Calculated properties

compound & space group & system & functional & remark & result \\
\hline
near-interface Sn_In after H addition in a stack of amorphous Al$_2$O$_3$ on (001)-oriented bixbyite In$_2$O$_3$ & - & 0.9 Å into the bixbyite In2O3 from interface 1 & HISS & one site in one model; not checked against measurements & passivation reaction energy E$_r$ w.r.t. molecular H$_2$, with the Fermi level midway between the VBM and CBM of In$_2$O$_3$ in the bixbyite structure (negative values exothermic) -1.71 eV \\
amorphous SiO2 with 4.1 OH per nm² & - & C atom (in C10H31N5Ta; bonded to 3 H and N; one of 10 alike) of reacted Ta(NMe2)5 (turned into C10H31N5Ta (with H from the slab, on O)), coverage 0.69 per nm² & PBEsol ΔSCF on r2SCAN+rVV10 geometries & not checked against measurements; one small patch, and a learned potential made the glass; the surface is metastable, as it has a lower form; other products may be lower & core-level C 1s binding-energy shift (relative to C bonded to 3 H and N in gaseous Ta(NMe2)5) -0.02 eV \\
In-Ga-Zn oxide (amorphous, 2:2:1 metal atomic ratio) & - & In atom (bonded to 6 O; 2.95 Å from the defect) at interstitial H (charge +1; as a hydroxyl; nearest metals Ga at 2.3 Å, Zn at 2.5 Å, Zn at 2.9 Å, In at 3.0 Å and In at 3.1 Å) & LAK on r2SCAN geometries & such values missed their lab check, which had only other elements; a learned potential made the glass & ¹¹⁵In quadrupolar coupling constant C_Q 177 MHz \\
In-Ga-Zn oxide (amorphous, 5:1:3 metal atomic ratio) & - & O atom (bonded to 3 In and 1 Zn; 2.75 Å from the defect) at an O vacancy holding two H (charge 0; as two H on metals; the missing O was bonded to 3 In and 1 Zn; nearest metals In at 2.0 Å, In at 2.5 Å, Zn at 2.5 Å, In at 2.7 Å and In at 2.8 Å) & LAK on r2SCAN geometries & such values missed their lab check; a learned potential made the glass; includes a lasting rearrangement of the glass & C_Q (e²qQ/h) of ¹⁷O 2.91 MHz \\
zinc-blende SiGe & F-43m & interstitial W atom, an ordered alloy, net spin 1 μB at charge +1 and 0 μB at charge 0 & HSE06 & such energies were too low in their lab check & vertical luminescence energy for conduction-band electron capture, initial defect charge +1 0.70 eV; E$_{opt}$ (vertical), electron photoionization to the conduction band from charge 0 0.88 eV; vertical emission energy for recombination of a valence band hole with the defect in charge state 0 0.21 eV; vertical valence-band-to-defect transition energy, initial charge +1 0.39 eV \\
amorphous InGaZnO4 & - & Ga atom (with a share of the trapped electrons; neighbours O at 1.85, 1.88 and 1.94 Å; nearest metal In at 2.69 Å; 3.0 Å from the defect) at interstitial H (charge -1; as a hydroxyl; nearest metals Ga at 2.4 Å, Zn at 2.7 Å, In at 2.7 Å, Ga at 2.9 Å and Ga at 3.0 Å) & r²SCAN & not checked against measurements; a learned potential made the glass; metals trap two of the electrons, and in HSE06 such forms are almost never as stable as charge +1; includes a lasting rearrangement of the glass; without the cell's charged background, about 0.2 eV higher per unit of positive charge; with the core hole its sign may differ & initial-state Ga 1s core-level shift (CLS) from the mean Ga binding energy in the defect-free film 0.01 eV; initial-state Ga 1s core-level shift (CLS) from the same atom's binding energy in the pristine structure -0.04 eV \\
H$_3$PO$_4$-assisted hydrolysis of the Si–O bond in the SiO$_2$ cluster model Si(OH)F$_2$-OSiH$_3$ in aqueous solution & - & 3 further explicit waters, etchant at 1 mol/L, associative path & LC-ωPBE-D3(BJ)/SMD//B3LYP-D4 & this method missed its lab check; the change with temperature is unreliable & log10 of the per-bond transition state theory rate in s⁻¹ at 80 °C in 1 M etchant 2.3; log10 of the per-bond transition state theory rate in s⁻¹ at 160 °C in 1 M etchant 2.2 \\
Sn adsorbed on free-standing single-layer GaS & - & - & rev-vdW-DF2 & - & favored charge state with the Fermi energy at the gap centre 1 e \\
H-terminated Si(100)-(2×1), one H per surface dimer atom & - & reaction Si-H* + RuCpEt(CO)2 → Si-RuEt(CO)2* + CpH (RuCpEt(CO)2 = dicarbonyl(cyclopentadienyl)(ethyl)ruthenium), 1.18 nm² cell & ωB97M-V//r2SCAN+rVV10 & not checked against measurements & reaction energy to the adsorbed products, relative to the separated reactants 0.61 eV; overall reaction energy, separated reactants to separated products 1.46 eV; product desorption energy 0.86 eV \\
formation of CH$_3$CH(CH$_3$)CH$_3$* and TiCl$_3$* from Ti(CH$_3$CH(CH$_2$)CH$_3$)Cl$_3$* and H* on the Al termination of Al$_3$Ti(110) & - & - & harmonic transition-state theory on optB88-vdW//rev-vdW-DF2 & the same calculation in rev-vdW-DF2 missed its lab check on barriers & log10 k$_{fwd}$ (s⁻¹ per site, unit coverages) at 200 °C 5.0; log10 k$_{fwd}$ (s⁻¹ per site, unit coverages) at 300 °C 6.5; log10 k$_{fwd}$ (s⁻¹ per site, unit coverages) at 400 °C 7.6; log10 of the backward rate constant in site⁻¹ s⁻¹ at 300 °C and unit coverages 2.5 \\
pair of identically oriented InSe monolayers stacked as AbbA BccB & - & sites lettered from the bottom, anions in capitals, in an applied vertical field D/ε0, positive upward, atoms held fixed & LDA & not checked against measurements & perpendicular electronic 2D polarizability α$_{2D}$/ε_0 (slope of potential step vs. external field) 14.53 Å \\
adsorbed atomic Nb on Al-terminated Al$_3$Nb(110) (D0_22 structure) & - & ideal cut, lowest-energy termination & PBEsol + transition-state theory with r2SCAN vibrations & the same calculation in r2SCAN missed its lab check on pure metals' adatoms; its lowest form is Nb on Al's site plus Al adatom & log10 of the defect diffusion coefficient in cm²/s at 300 °C perpendicular to [-110] -15.3; log10 of the mass-transfer surface diffusivity δ$_s$·D$_s$ in cm^3/s across [-110] at 100 °C, stoichiometric composition -56.9; log10 of the mass-transfer surface diffusivity δ$_s$·D$_s$ in cm^3/s across [-110] at 300 °C, stoichiometric composition -40.0; log10 of the mass-transfer surface diffusivity δ$_s$·D$_s$ in cm^3/s across [-110] at 400 °C, stoichiometric composition -35.3 \\
H2 adsorbed on β-Si3N4(0001) with 6.0 NH2 and 6.0 NH per nm² & - & coverage 0.67 per nm², intact & r2SCAN+rVV10 & - & d$_{min}$(H_ads···N_surf), nonbonded 3.13 Å; largest change in hydrogen-hydrogen bond length on adsorption 0.004 Å \\
gaseous Si(OEt)2 & - & name: diethoxosilicon & binary-encounter-Bethe (BEB) theory on Hartree-Fock orbitals with an ωB97M-V threshold & not checked against measurements & electron collisional ionisation rate coefficient in a Maxwellian plasma with kT_e = 2 eV 3.6e-16 m³/s; electron collisional ionisation rate coefficient in a Maxwellian plasma with kT_e = 3 eV 2.8e-15 m³/s; electron collisional ionisation rate coefficient in a Maxwellian plasma with kT_e = 5 eV 1.9e-14 m³/s; electron collisional ionisation rate coefficient in a Maxwellian plasma with kT_e = 10 eV 1e-13 m³/s \\
Mg–La pair (neutral atoms, isolated) & - & lowest electronic state found, relative to the separate atoms & scalar-relativistic Hartree-Fock & not checked against measurements & interaction energy ΔE$_{int}$ at 0.6 Å 740.3 eV; interaction energy ΔE$_{int}$ at 0.7 Å 450.6 eV; interaction energy ΔE$_{int}$ at 0.8 Å 280.0 eV; interaction energy ΔE$_{int}$ at 0.9 Å 182.6 eV; interaction energy ΔE$_{int}$ at 1 Å 125.8 eV; interaction energy ΔE$_{int}$ at 1.1 Å 90.40 eV \\
gas-phase reaction InEt2(hmds) + H2O → InEt2(OH) + SiMe3(NHSiMe3) & - & hmds: bis(trimethylsilyl)amido & ωB97M(2)//PBE0-D3(BJ) & not checked against measurements; the saddle lies below the separated products; the reactants first form a complex; the barrier from the reactants' complex may be much higher & apparent enthalpy barrier of the single step at 298 K, relative to infinitely separated reactants -22.8 kJ mol⁻¹ \\
pristine Cu(111) & - & reaction [C4H9O3P]H* + Hf(NEtMe)4 → [C4H9O3P]Hf(NEtMe)3* + HNEtMe (Hf(NEtMe)4 = tetrakis(ethylmethylamido)hafnium) at a full inhibitor layer of butylphosphonic acid (bound by BuPO3H2 → PC4H10O3* + ½ H2; 5.4 per nm²), less one molecule per cell,, 1.48 nm² cell & r2SCAN+rVV10 & an unconfirmed saddle; the reference layer relaxed to a lower form & reacting H···N separation at the transition state 1.03 Å; reacting Hf···O separation at the transition state 3.00 Å; reacting O···H separation at the transition state 1.85 Å; reacting Hf···N separation at the transition state 2.34 Å \\
alpha-alumina & - & complex of Cl replacing O and an O-site vacancy, charge +1, atom: Al with 3 O at 1.79 to 2.10 Å and 1 Cl at 2.19 Å, 1.4 Å from the defect & HSE06 ΔSCF on r2SCAN geometries & such values missed their lab check, which had only other elements & Al 2p core-level shift (CLS) referenced to the ideal bulk crystal -0.10 eV \\
aqueous cleavage of the Si-N bond of Si(NH2)3-NH2 (a cluster model of silicon nitride) by water (helped by acetic acid) & - & 3 further explicit waters, etchant at 1 mol/L, associative path & LC-ωPBE-D3(BJ)/SMD//B3LYP-D4 & this method missed its lab check; in ωB97M-V/SMD it lies below a neighboring minimum, so is no barrier from that side & relative Gibbs energy of TS2 (hydrogen transfer, 25 °C, separated reactants as zero) -16.3 kJ mol⁻¹ \\
Ge-Ge bond-breaking attack of OH⁻(aq) on the GeH(OH)$_2$-GeH$_3$ cluster model of germanium & - & 3 further explicit waters, etchant at 1 mol/L, associative path & ωB97M-V/C-PCM//B3LYP-D4 & this method missed its lab check; ωB97M-V's barriers for Ge and SiGe are far above those from measured etch rates & ΔG‡(25 °C, largest rise from reactants or any earlier minimum) 60.3 kJ mol⁻¹; log10 of the per-bond transition state theory rate in s⁻¹ at 25 °C in 1 M etchant 2.2 \\
non-crystalline In-Zn oxide of metal composition In:Zn = 5:1 & - & O atom (neighbours In at 2.14 Å (which has 5 O), In at 2.23 Å (6 O), In at 2.27 Å (6 O), In at 2.34 Å (4 O); 4.75 Å from the defect) at an O vacancy holding one H (charge 0; as H on metal; the missing O was bonded to 3 In and 1 Zn; nearest metals Zn at 2.1 Å, In at 2.1 Å, In at 2.2 Å, In at 2.4 Å and In at 3.4 Å) & LAK on r2SCAN geometries & a learned potential made the glass; it may ionize in a larger cell; this form is never the stable one in HSE06 & integrated s spin density within the atom's PAW sphere 0.006 electrons; p-orbital spin population in the atom's PAW sphere 0.052 electrons \\
rock-salt TaC & Fm-3m & (110) top surface, current in that plane and perpendicular to [1-10], single crystal with fully diffuse surfaces & r2SCAN + a Boltzmann size-effect model & not checked against measurements; its bulk resistivity comes from a calculation that missed its lab check; the phonons aren't converged & film resistivity ρ at t = 5 nm, T = 295 K 25.7 micro-ohm cm; film resistivity ρ at t = 10 nm, T = 295 K 23.3 micro-ohm cm; film resistivity ρ at t = 20 nm, T = 295 K 22.1 micro-ohm cm \\
(2×2)-O/Ru(0001) (0.25 ML, hcp hollow) & - & B atom (bonded to 4 H and B) of intact adsorbed B2H6, coverage 0.99 per nm² & RPBE ΔSCF on r2SCAN+rVV10 geometries & its lab check passed, but had no case like this; at best metastable, as a reacted form is lower & B 1s XPS peak position on a Fermi-referenced binding-energy scale calibrated with one measured line 189.52 eV \\
the reaction CCHCHCHCO* → CHCHCHC* + CO* on Rh(111) & - & - & rev-vdW-DF2 & this method missed its lab check & E$_a$ from the adsorbed reactant 0.70 eV \\
reaction NiCp2(g) + 3 SiH2I2(g) → NiSi2(s) + 2 CpH(g) + SiI2(g) + 4 HI(g) & - & - & optB88-vdW//rev-vdW-DF2 & this method missed its lab check, putting depositions too far uphill & electronic contribution to the reaction energy 1.94 eV; Gibbs free energy of reaction at 200 °C and 1 bar partial pressure of each gas 0.00 eV; Gibbs free energy of reaction at 300 °C and 1 bar partial pressure of each gas -0.38 eV; Gibbs free energy of reaction at 400 °C and 1 bar partial pressure of each gas -0.75 eV \\
gas-phase reaction Ti(OMe)4(NMe3) → Ti(OMe)4 + NMe3 & - & - & a collision-limit estimate on r2SCAN-D4//PBE0-D3(BJ) & not checked against measurements; at the collision or kT/h limit & log10 of the upper-bound first-order rate constant (s⁻¹) in the high-pressure limit at 300 °C 13.1 \\
hydrolysis of the Ge–N bond by liquid water in the Ge(OH)$_3$-NHGe(OH)$_3$ cluster model of an oxidized germanium nitride surface & - & 3 further explicit waters, in pure water, associative path & PBE0-D3(BJ)/SMD//B3LYP-D4 & this method missed its lab check & ΔG‡(25 °C, largest rise from reactants or any earlier minimum) 55.7 kJ mol⁻¹; log10 of the pseudo-first-order Eyring rate constant per bond in s⁻¹ at 25 °C in pure water 3.0 \\
In_Sn in a puckered SnSe single layer without substrate & - & - & rev-vdW-DF2 & not checked against measurements & E$_f$^0 referenced to solid indium and α-tin 0.39 eV \\
OH adsorbed on hydroxylated rutile SnO2(110), with 4.7 terminal OH and 4.7 bridging OH per nm² & - & coverage 0.78 per nm², reacted: OH2 (with H from the surface, unbound) & ωB97M-V//r2SCAN+rVV10 & not checked against measurements; depends on the slab's thickness; other products may be lower & reactive adsorption energy relative to the gas-phase molecule (negative = exothermic) -0.23 eV \\
hafnium oxide & - & hafnium recoil atom, monoclinic baddeleyite structure, axes a < b < c, β = 99°, bonded to 7 O, 192-atom cell at 0 K, kicked about 3° off [100], 33° from pointing at a bonded neighbour, on a line that passes 1.1 Å from the O atom 1.7 Å ahead, one trajectory after a recoil of 14.3 eV & r2SCAN molecular dynamics & may be off, as a trajectory didn't conserve energy well & recoil atom displacement after 92.04 fs 1.84 Å; recoil atom displacement after 137.04 fs 2.08 Å; recoil atom displacement after 208.29 fs 2.09 Å; recoil atom displacement after 309.53 fs 1.55 Å; recoil atom displacement after 463.28 fs 1.08 Å; recoil atom displacement after 695.77 fs 1.22 Å \\
gas-phase dipolar dissociation e⁻ + HfO → Hf⁺ + O⁻ + e⁻ & - & - & ωB97M-V//ωB97X-D3(BJ) & not checked against measurements; includes a large, rough spin-orbit shift; spin-contaminated; an atom's spin-orbit lowering may be too small & thermochemical reaction threshold ΔE(0 K) 13.19 eV \\
cubic dysprosium oxide & - & interstitial Mo atom & DD-RSH-CAM & a lower state may be missing; less sure for a partly filled d or f shell; the host's gap may be too wide; this method missed its lab check & (5+/4+) level relative to the valence band maximum 1.66 eV; (5+/4+) level's depth below the conduction band minimum 5.08 eV; (4+/3+) level relative to the valence band maximum 2.09 eV; (4+/3+) level's depth below the conduction band minimum 4.65 eV; (3+/2+) level relative to the valence band maximum 3.91 eV; (3+/2+) level's depth below the conduction band minimum 2.83 eV \\